We ran DFT-r2SCAN on Ru at the Σ5 (001) twist grain boundary in fcc Cu (substituting for Cu, 3.13 solute atoms per nm²) and found that its minimum Ru–Cu separation is 2.63 Å, its Q_Bader of solute Ru is -0.14 e and its dilation normal to the GB plane relative to the clean GB is 0.03 Å.